Simulation summary

Formula  Space group  Case  Functional  Remark  Result
a shorted capacitor of wurtzite Al0.67Sc0.33N (0001) on Pt(111) and under Ti-ended TiN(111)  -  8 cation planes thick, ordered alloy with zigzag chains of the rarer cation, fcc Pt and rock-salt TiN strained to fit the film, abrupt single-domain model, polarized away from the top interface  RPBE on r²SCAN+rVV10 geometries  the same calculation in HSE06 missed its lab check; the top electrode is strained by up to 5.6%  Φn (P pointing away from the interface) 0.61 eV; electron Schottky barrier height with polarization pointing toward the interface 2.03 eV; hole SBH at the interface on the tail side of the polarization vector 2.47 eV; p-type Schottky barrier with polarisation pointing towards the interface 1.05 eV
gas-phase ion-pair formation e⁻ + Ti(NMe2) → Ti⁺ + NMe2⁻ + e⁻  -  -  B2GP-PLYP-D3(BJ)//ωB97X-D3(BJ)  not checked against measurements; a ground state's spin is unsure  thermochemical onset at 0 K 9.10 eV
SiF₃* on Si-precovered Mo(321), 16.2 Si nm⁻²  -  1.11 nm² cell  optB88-vdW//rev-vdW-DF2  the same calculation in rev-vdW-DF2 missed its lab check on clean surfaces  formation energy relative to HF(g), SiH₄(g) and H₂(g) -4.40 eV; change in adsorption energy relative to the clean surface (positive = weaker binding) 1.04 eV
O(2×2)/Ru(0001) surface with hcp-site O at 1/4 ML coverage  -  S atom (bonded to 3 Ru of the surface) of reacted COS (split into CO (on Ru) and S (on Ru)), coverage 0.99 per nm²  RPBE ΔSCF on r²SCAN+rVV10 geometries  its lab check passed, but had no case like this; other products may be lower  S 2p3/2 core-level binding energy (CLBE, Fermi-level reference, aligned to one measured peak) 161.50 eV
gas-phase dissociation Mo(CF3)F5⁺ (rearranged) → Mo(CF3)F4⁺ (rearranged) + F  -  -  ωB97M-V//ωB97X-D3(BJ)  not checked against measurements  dissociation energy at 0 K 4.23 eV
GeSi₃  P4̄m2, tetragonal  Ni atom occupying a Si lattice site (NiSi), an ordered alloy, on the 1c site with 4 Si neighbours at a mean 2.36 Å  HSE06  less sure for a partly filled d or f shell; this method missed its lab check  acceptor ionization energy (1-/0) 0.43 eV; (1-/0) charge transition level below the CBM 0.49 eV
hydroxylated monoclinic HfO2(-111), with 2.3 terminal OH and 2.3 bridging OH per nm²  -  surface O atom (bonded to 2 H and Hf; donating an H bond to O; 0.4 Å above the adsorbate-free surface's top heavy atom) beside reacted HCOOH (split into CHO2 (on Hf) and H (on O)), coverage 0.76 per nm²  r²SCAN on r²SCAN+rVV10 geometries  other products may be lower  O Bader charge (ground state) -1.33 e; q_Bader(O) with the core hole (hole charge included) -0.88 e
gas-phase reaction SiMe3(NEt2) → SiMe3(NHEt) + C2H4  -  -  PBE0-D3(BJ)  not checked against measurements  reaction enthalpy ΔHr at T = 298 K 85.6 kJ mol⁻¹; reaction entropy at 298 K and 1 bar 172 J/(mol K)
anatase (TiO₂)  -  Pt at an interstitial site (Ptᵢ)  DD-RSH-CAM  a lower state may be missing; an unsure finite-size correction; the carriers may be the host's own; a charge may not be stable; this method missed its lab check on levels  free-to-bound emission linewidth at 300 K (electron capture in charge state +5) 0.69 eV
cubic SrTiO3  Pm-3m  Na on Sr's site  DD-RSH-CAM  this method missed its lab check  (1-/1+) charge transition level above the VBM 1.15 eV; (1-/1+) charge transition level below the CBM 3.12 eV
Cu substituting for Sc at the Σ3 (112)[1-10] symmetric tilt grain boundary in L12 Al3Sc  -  one solute atom per 1.64 nm²  RPBE  not checked against measurements; the solute relaxes over 1 Å off that site  E_seg at the most stable segregation site, relative to a substitutional site in bulk Al₃Sc (negative if bound) -1.25 eV
amorphous Si3N4 with 4.3 F and 4.3 NH per nm²  -  reaction N-H* + HfCl4 → N-HfCl3* + HCl, 1.16 nm² cell, gas at 10 Pa  transition-state theory on optB88-vdW//r²SCAN+rVV10  not checked against measurements; its edge-sharing tetrahedra may be unusually reactive; one patch of a glass that a learned potential made; the slab has a lower form; with estimated vibrations  Arrhenius activation energy of the gaseous product's desorption step, 250 °C 0.35 eV; common logarithm of k_des in s⁻¹ for the volatile product at 250 °C 11.5
3C-SiC  F-43m  interstitial Cu, charge +1, no free-carrier scattering, 1e20 defects/cm³  r²SCAN + T-matrix and Boltzmann transport  this method missed its lab check on dopants that give free carriers; the defect's scattering is probably a little low  average phonon-defect scattering rate at 2 THz due to force-constant changes only 0.097 ns⁻¹; average phonon-defect scattering rate at 3 THz due to force-constant changes only 0.56 ns⁻¹; average phonon-defect scattering rate at 4 THz due to force-constant changes only 2.1 ns⁻¹; average phonon-defect scattering rate at 6 THz due to force-constant changes only 15 ns⁻¹; average phonon-defect scattering rate at 8 THz due to force-constant changes only 59 ns⁻¹; average phonon-defect scattering rate at 12 THz due to force-constant changes only 90 ns⁻¹
vitreous ZrSiO₄  -  reaction Zr-O + H2O → Zr-OH + H-O of one molecule with one Zr-O bond, at one 2.23 Å bond picked as typical, with the attacked Zr bonded to 7 O, and the leaving O to 4 Zr at angles of 97°, 109° and 140° to the bond  r²SCAN+rVV10  not checked against measurements; a learned potential made the glass; other bonds change too; the search is unsure in glasses with a metal  pre-reaction complex (PRC) formation energy from the free gas molecule and the empty glass host -0.77 eV
amorphous Al₂SiO₅ with one added K atom  -  Fermi level at mid-gap  r²SCAN+rVV10 on r²SCAN geometries  not checked against measurements; a learned potential made the glass  stable charge state q 1 e
clean cobalt (0001) surface  -  reaction CoCp2 → Co(C5H5)* + C5H5* (CoCp2 = bis(cyclopentadienyl)cobalt) at a full inhibitor layer of acetylacetone (enol) (bound by Hacac → C5H7O2* + ½ H2; 2.7 per nm²), 1.47 nm² cell, gas at 10 Pa  transition-state theory on r²SCAN+rVV10  not checked against measurements; a structure isn't fully relaxed; a surface atom is drawn up, over an unknown barrier; from a constrained structure, not a true saddle; the inhibitors move aside, over an unknown barrier; with estimated vibrations  base-10 logarithm of the Arrhenius A factor for reaction from the adsorbed precursor state in s⁻¹ at 250 °C 11.2; log10 k_fwd (k_fwd in s⁻¹, adsorbed reactant) at 250 °C -33.3